Simulation summary

Within PBEsol ΔSCF on r2SCAN+rVV10 geometries, an N atom (in C6H17N2OZr; bonded to 2 C and Zr, and to Ga of the surface) of the adsorbed product of the step O-Zr(NEtMe)3* + H2O → O-Zr(NEtMe)2(OH)* + HNEtMe (earlier: Zr(NEtMe)4 binds at O-H and loses NEtMe as HNEtMe) on a-InGaZnO$_4$ with OH coverage of 6.9 nm⁻² (surface concentration Γ = 0.86 nm⁻²) (remark: not checked against measurements; one small patch, and a learned potential made the glass; the surface is metastable, as it has a lower form; the product may have lower forms) is found to have a core-level N 1s binding-energy shift (relative to N bonded to 2 C and Zr in gaseous Zr(NEtMe)4) of 0.74 eV.
The reaction O-SiMe2(NMe2)* + OH → O-SiMe(NMe2)(OH)* + Me (ligand's substitution by a radical; following O-H* + SiMe2(NMe2)2 → O-SiMe2(NMe2)* + HNMe2; the grafted Si is bonded to one O of the surface) on α-cristobalite SiO2(101) with 4.9 single silanols per nm² (1.63 nm² cell) was studied in rev-vdW-DF2//r2SCAN+rVV10 (remark: not checked against measurements), where its reaction energy (from the separated reactants to the separated products) equals -1.90 eV.
Within r2SCAN ΔSCF on r2SCAN+rVV10 geometries, a surface Ru atom (bonded to H and 9 Ru, and to Ge of the adsorbate; 1.2 Å below the adsorbate-free surface's top heavy atom) beside reacted GeH4 (split into GeH3 (on Ru) and H (on Ru)) on Ru(0001)-p(2×2)-O (θ = 1/4, hcp sites) (surface concentration Γ = 0.99 nm⁻²) (remark: its lab check passed, but had no case like this; other products may be lower) is found to have a core-level Ru 3d5/2 binding energy (from the Fermi level, calibrated to one measured line) of 279.67 eV, a core-level Ru 3d5/2 binding-energy shift (relative to the substrate's own line) of -0.33 eV, an initial-state part of the Ru 3d5/2 shift (relative to the substrate's own line) of -0.38 eV and a final-state (screening) part of the Ru 3d5/2 shift (relative to the substrate's own line) of 0.05 eV.
Within PBEsol + Landauer transport, W at the Σ13 (431)[-111] symmetric tilt grain boundary in bcc Mo (substituting for Mo, 0.99 solute atoms per nm²) (remark: the same calculation in r2SCAN missed its lab check on pure metals' clean boundaries; the solute hardly binds there; the solute's site lies off the boundary plane; may not be converged) is found to have a specific resistance added to the clean boundary's of 0 fΩ m², a specific resistance of 0.770 fΩ m², a mean electron reflection probability of 48.6 % and a Landauer conductance per area of 0.6309 ×10¹⁵ S/m².